Simulation summary

At the HSE level, a (10-10)-cut slab of MgSc2B6 (thickness ≈ 14 Å, indexed as {11-20} in the underlying hexagonal cell) shows a calculated band gap of 0.00 eV.

Experimentally, Cu2HgSnSe4 (I-42m) has a band gap of 0.17 eV (tetragonal). At the B3PW91 level, stannite Cu2HgSnSe4 [I-42m] shows a calculated band gap of 0.56 eV.

According to HSEsol, BaCuAs [P2_13] has a calculated band gap of 1.38 eV.

At the BEEF-vdW level, a (100)-cut slab of Cr4Ru (approximately 10 Å thick, {210} in cubic notation, with tantalum replacing the outermost chromium) (remark: doubtful) shows a calculated band gap of 0.00 eV.

According to HSEsol, La2YMn4Sn4 [Immm] (remark: not the ground state) has a calculated band gap of 0.00 eV.

According to r²SCAN, a (100)-cut slab of MgPt2In (t_film ≈ 8 Å, surface ∥ parent {110}_tet, Cd replacing the outermost In) has a calculated band gap of 0.00 eV.

According to HSE, the Co3CuAl2(110) surface [P4mm] (5.9 Å thick film) has a calculated band gap of 0.00 eV.

According to LDA, the TiRu3Al2(010) surface [Cmmm] (12.7 Å thick film) has a calculated band gap of 0.00 eV.

According to GGA-PBEsol, the Cu5Si(10-10) surface [P-62m] (11.4 Å thick film) has a calculated band gap of 0.00 eV.

At the HSEsol level, the Hf2ZrNbN4(100) surface [I-4m2] (6.7 Å thick film) shows a calculated band gap of 0.00 eV.

According to HSE, the ZrNbO4(001) surface [C2/m] (19.2 Å thick film) (remark: doubtful: a missing or small moment may come from starting with too little spin, or none) has a calculated band gap of 0.00 eV.

At the r2SCAN+SOC level, the (101) surface of Sc3AuIn2 [P4/mmm] (12.7 Å film) shows a calculated band gap of 0.00 eV.

At the GGA-PBEsol level, the (10-10) surface of Hf4CN3 [P-3m1] (8.2 Å film) shows a calculated band gap of 0.00 eV.

At the PBEsol+DMFT level, the L21 TiCo2Ge(110) surface (4.1 Å thick film) shows a calculated band gap of 0.00 eV.

According to HISS, GdPdTl [P-62m] has a calculated band gap of 0.00 eV.

At the GW (G0W0@r2SCAN) level, Pb2GeBr6 [C2/m] shows a calculated band gap of 3.07 eV.

At the GGA-PBEsol level, Ta3Si5Ge [C2] shows a calculated band gap of 0.00 eV.

According to PBEsol+DMFT, the Cr2GaN(11-20) surface [R3m] (5.7 Å thick film) has a calculated band gap of 0.00 eV.

According to r²SCAN, a (001)-cut slab of Tl2ZrBr6 (thickness ≈ 12 Å, indices referred to the ordered cell, Cl substituted for the outermost Br) has a calculated band gap of 2.93 eV.

According to HSE, the (11-20) surface of MgYPd4Sn2 [R-3m] (6.9 Å film) has a calculated band gap of 0.00 eV.

According to HSEsol, the BaLaS2F(100) surface [P4/nmm] (4.2 Å thick film) has a calculated band gap of 3.00 eV.

At the LDA level, Ba3SrIr2O8 [Amm2] shows a calculated band gap of 0.00 eV.

According to HSE, the (100) surface of Co3Pt [I4/mmm] (9.0 Å film) has a calculated band gap of 0.00 eV.

According to HSE, the (001) surface of Rh5Ni4 [I4/mmm] (3.6 Å film) has a calculated band gap of 0.00 eV.

In experiments on bulk NbC0.5 (alloy, orthorhombic), the band gap is 0 eV (a metal, no gap). According to HSE, the Nb2C(010) surface [Pnma] (9.2 Å thick film) has a calculated band gap of 0.00 eV.

At the HISS level, the TiMoSi(001) surface [Pnma] (16.1 Å thick film) shows a calculated band gap of 0.00 eV.

At the GAM level, the FeCo3Ni8(10-10) surface [P-31m] (7.4 Å thick film) shows a calculated band gap of 0.00 eV.

According to GGA-PBEsol, the (010) surface of Hf2S3 [C2/m] (5.3 Å film) has a calculated band gap of 0.00 eV.

According to vdW-DF-cx, the MnIr3(111) surface [Pm-3m] (6.5 Å thick film) has a calculated band gap of 0.00 eV.

At the HSE level, the TiTa5W6(001) surface [Immm] (13.6 Å thick film) shows a calculated band gap of 0.00 eV.

At the HISS+SOC level, Sn4GeS5Se5 [Cm] shows a calculated band gap of 1.50 eV.

According to HSE, the Mg5Rh4In(110) surface [P4/mmm] (6.6 Å thick film) has a calculated band gap of 0.00 eV.